Computed values

[r2SCAN] Y₂ScPt₂In₃ (space group Amm2, No. 38): compression modulus = 92 GPa